DFT results

At the DFT (LDA) level, oxygen at the carbon position in trigonal WMoC₂ [P-3m1, No. 164] (1/18 substitution) shows an energy of substitution of -3.09 eV. According to DFT-PBEsol, Mo substituting for Ta (6-fold site) in Ti3Ta3Al2C4 [P-3m1] (1 in 12) has an energy of substitution of 1.08 eV. At the PET-OMat-S (machine-learned potential) level, Bi substituting for Ge (site 1 of 3) in SnGe3Si2N8 [Pm] (1 in 6) shows an energy of substitution of 4.27 eV. According to PET-OMat-S (machine-learned potential), boron at the cadmium position in tetragonal Mg₄CdO₅ [I4/m, No. 87] (1/4 substitution) has an energy of substitution of -0.18 eV.